First-principles data

the gas-phase ligand exchange RuOF4 + TiCl4 → RuOClF3 + TiCl3F / CCSD(T)//ωB97X-D3(BJ) (remark: not checked against measurements) / ΔHr(T = 298 K): -61.7 kJ mol⁻¹
W(110)-(2×1)-O surface, 0.5 ML O in threefold hollows, band of the antisymmetric C-H stretch of CH3 bonded to N (3 modes per cell) at the reacting site after the step SiMe3(NMe2) → SiMe3* + NMe2*, lateral cell size 1.1 nm² / r²SCAN+rVV10 (remark: such values missed their lab check in r2SCAN+rVV10; the product may have lower forms) / harmonic vibrational frequency (intensity-weighted average): 3076 cm^-1 / Morse estimate of the anharmonic vibrational wave number: 2936 cm^-1 / harmonic vibrational frequency upon H-to-D isotopic substitution: 2279 cm^-1
SiH3Cl on Si-terminated NbSi2(10-12) with 16.9 Nb atoms per nm² preadsorbed, simulation cell of 1.53 nm² in the surface plane / RPBE//rev-vdW-DF2 (remark: the same calculation in rev-vdW-DF2 missed its lab check on clean surfaces; an adsorbed state may be short-lived; it may split as it lands; the layer has a lower arrangement that the search missed; the layer is metastable) / surface binding energy of the adsorbate, Eb (negative if bound): -1.92 eV
rhombohedral LaAlO3 [R-3c], Sb interstitial (Sb_i), in the most stable geometry along its diffusion pathway / HSE06 (remark: rough, as the host's stress is far from linear; a rival form or path lies close; not checked against measurements) / V_rel (q = +3, EF = VBM): 33.5 Å^3 / charge-state +3 relaxation volume, Fermi level pinned to the conduction band edge: 29.1 Å^3
gaseous Ir(thd), name: (2,2,6,6-tetramethyl-3,5-heptanedionato)iridium / G0W0@ωB97X-D3(BJ)//ωB97X-D3(BJ) (remark: not checked against measurements) / ionisation energy of occupied level 25, counted from the highest, degenerate levels grouped: 23.7 eV / ionisation energy of occupied level 26, counted from the highest, degenerate levels grouped: 25.8 eV / ionisation energy of occupied level 27, counted from the highest, degenerate levels grouped: 31.8 eV
layered hexagonal (held flat) AlN with Mg on 25% of the cation sites and Hf on 25% of the cation sites, with the dopants filling adjacent basal planes in turn, stress-free, Al24Mg12Hf12N48 cell / LDA (remark: not checked against measurements) / relative energy (wurtzite phase = 0): -17.5 meV per formula unit
o-HfO2 [Pca21], N–Al defect pair (N_O–Al_Hf), charge +3, spin 1/2, on the O site with 3 Hf at a mean 2.10 Å, about C1 symmetry, nucleus: Hf with 7 O at 2.06 to 2.29 Å, 3.08 Å from the atom with the most spin / HSE06 (remark: the electron may be partly the host's own) / ∫(ρ↑ − ρ↓) dV over the atom's Voronoi cell: 0.010 electrons / l = 1 component of the spin population in the atom's PAW sphere: 0.002 electrons / d contribution to the site's PAW-sphere spin magnetisation: 0.006 electrons
gas-phase ligand exchange MnCp2 + Al(CH3)3 → Mn(CH3)Cp + Al(CH3)2Cp / PW6B95-D3(BJ)//ωB97X-D3(BJ) (remark: not checked against measurements; a ground state's spin is unsure) / ΔHr(T = 298 K): 52.6 kJ mol⁻¹
W2N [I41/amd], unsupported nanowire of diameter 0.59 nm with its axis along [001], made, 18 atoms per unit cell, composition W12N6 / r2SCAN (remark: magnetic here, unlike the bulk, perhaps spuriously; functionals differ widely on its moments; another spin state competes) / broadened density of states at the Fermi level (EF in the band gap): 0.0483 states/(eV atom)
amorphous In-Ga oxide (In:Ga = 1:1), O atom (bonded to 1 In and 2 Ga; 2.76 Å from the defect) at an O vacancy holding two H (charge 0; as two H on metals; the missing O was bonded to 3 In and 1 Ga; nearest metals In at 1.9 Å, In at 2.1 Å, Ga at 2.4 Å, In at 2.5 Å and In at 3.9 Å) / r2SCAN (remark: not checked against measurements; a learned potential made the glass; with the core hole its sign may differ) / initial-state O 1s core-level shift (CLS) from the mean O binding energy in the defect-free film: 0.00 eV / ΔEB(O 1s, initial state) with respect to the same site in the defect-free cell: -0.05 eV
β-phase Si3N4 (0001) surface with areal densities of 6.0 NH2/nm² and 6.0 NH/nm², band of the symmetric N-H stretch of weakly hydrogen-bonded NH2 bonded to Si (one mode per cell) at the reacting site before the step N-H* + B2H6 → N-B2H5* + H2, lateral cell size 1.5 nm² / rev-vdW-DF2 (remark: such values missed their lab check in r2SCAN+rVV10) / harmonic vibrational frequency: 3392 cm^-1
tetragonal BaTiO3 [P4mm], Rh on Ti's site / HSE06 (remark: the perfect host is probably unstable at 0 K; less sure for a partly filled d or f shell; the host's gap is unsure) / (+1/+2) defect level above the top of the valence band: 0.47 eV
bare Ti(0001), ordered monolayer of the phosphonic acid C10H6F17O3P (R-PO(OH)2 → RPO3H* + ½ H2, R = 1H,1H,2H,2H-perfluorodecyl), 3.37 molecules per nm², 1 per cell / optB88-vdW on rev-vdW-DF2 geometries (remark: this kind of calculation missed its lab check; r2SCAN+rVV10's magnetism here may be an artefact; such changes were mostly too negative; noisy by about 0.05 eV; a packing with broken molecules is lower, so the layer may not last; without spin, though the layer may be magnetic) / overlayer-induced change in work function ΔW: -1.07 eV
clean C54-TiSi2(001), C atom (bonded to 3 H and C; one of 4 alike) of intact adsorbed Si(OEt)4, θ = 0.64 nm⁻² / r²SCAN ΔSCF on r²SCAN+rVV10 geometries (remark: its lab check passed, but had no case like this; the thin slab distorts; the surface is metastable, as it has a lower form) / binding energy of the C 1s photoemission line (zero at the Fermi level, calibrated using one measured line): 285.21 eV
an intermediate of the gas-phase ligand exchange Cu(dmap)2 + SiH2I2 → Cu(dmap)I + SiH2IOCH(CH2N(CH3)2)(CH3), doublet, with both the old and the new bonds; dmap: 1-dimethylamino-2-propoxide / PW6B95-D3(BJ)//ωB97X-D3(BJ) (remark: not checked against measurements) / H − H(separated reactants) at 298 K: -77.1 kJ mol⁻¹
amorphous SiO2 with a surface OH density of 4.1 nm⁻², etch step (*O)SiF3 + HF(g) + MeOH(g) → *OH + CH3OH(g) + SiF4(g) (HF breaking the last Si-O back bond, with MeOH as the proton's relay; once the site has reacted with 2 HF), Si center with bond distances of 1.56, 1.57 and 1.57 Å to F and 1.60 Å to O before reaction, 1.60 Å bond cleaved, 1.45 nm² simulation cell / RPBE//r²SCAN+rVV10 (remark: r2SCAN+rVV10 missed its lab check on barriers; a higher saddle may lie on the way; a lower path may exist; one patch of a glass that a learned potential made; one site of one small amorphous model; the saddle covers only a later part of the step; the surface is metastable, as it has a lower form) / reaction barrier relative to the initial structure of the pathway: 0.82 eV / E(TS) − E(separated reactants): 0.36 eV
bare monoclinic ZrO2(-111), C atom (bonded to 2 H, O and C; one of 4 alike) of intact adsorbed Si(OEt)4, coverage 0.75 per nm² / HSE06 ΔSCF on r²SCAN+rVV10 geometries (remark: its lab check passed, but had no case like this) / C 1s BE (vs. E_vac of the adsorbate-free surface, one-point calibration to experiment): 291.74 eV
Ga3AlP4 [P-43m], substitutional Pt impurity at the Al site (Pt_Al), alloy with an ordered atomic arrangement / r²SCAN with HSE06 band edges (remark: a charge may not be stable) / most positive stable charge state: 2 e / lowest stable charge state: -3 e
reaction AlH3(N(CH3)3)* → AlH2(N(CH3)3)* + H* on Mo(110) precovered with 5.3 I per nm², simulation cell of 1.12 nm² in the surface plane / r²SCAN+rVV10//rev-vdW-DF2 (remark: the same calculation in rev-vdW-DF2 missed its lab check on clean surfaces' barriers) / transition-state energy referenced to the vapor-phase reactant: -2.47 eV / ΔEa,app (covered − clean), with gas-phase reference states: 1.41 eV
a-InGaO (In:Ga = 1:5), O atom (bonded to 3 Ga at 1.83 to 1.91 Å) (the lower in coupling of 2 such), undefected host, quenched structure no. 7 / r2SCAN (remark: such values missed their lab check; a learned potential made the glass) / ¹⁷O NMR quadrupolar coupling parameter C_Q: 4.59 MHz / EFG tensor asymmetry: 0.52
layered hexagonal (held flat) Al0.75Sc0.25N with Mg on 2.08% of the cation sites and Zr on 2.08% of the cation sites, stress-free, one quasi-random Al34Sc12ZrMgN48 cell / r²SCAN+rVV10 (remark: not checked against measurements) / relative energy (wurtzite phase = 0): 104.0 meV per formula unit
non-crystalline In–Ga–Zn oxide with [In]:[Ga]:[Zn] = 1:4:1, Ga atom (bonded to 4 O; 3.84 Å from the defect) at an O vacancy holding two H (charge +2; as one H on metal and a hydroxyl; the missing O was bonded to 2 Ga and 1 Zn; nearest metals Ga at 1.8 Å, Ga at 1.9 Å, Zn at 2.6 Å, Ga at 2.9 Å and Ga at 3.7 Å) / LAK on r²SCAN geometries (remark: such values missed their lab check; a learned potential made the glass) / NQCC C_Q for Ga-71: 21.0 MHz
wurtzite ZnS with Ca on 25% of the cation sites, stress-free, one quasi-random Zn36Ca12S48 cell, single domain / r²SCAN+rVV10 (remark: not checked against measurements) / piezoelectric constant e33: 0.72 C m⁻² / piezoelectric constant e31: -0.43 C m⁻² / piezoelectric constant e15: -0.25 C m⁻² / thin-film piezoelectric stress constant e31,f (clamped): -0.76 C m⁻²
hydroxylated wurtzite ZnO(0001) (5.6 bridging OH/nm²), S atom (bonded to 2 H, and to Zn of the surface) of intact adsorbed H2S, θ = 0.92 nm⁻² / HSE06 ΔSCF on r²SCAN+rVV10 geometries (remark: not checked against measurements; the slab has an unscreened polarization field; at best metastable, as a reacted form is lower; a bond of the surface opens) / sulfur 2p3/2 core-electron binding energy shift (ΔCEBE) from S bonded to 2 H in gaseous H2S: -2.24 eV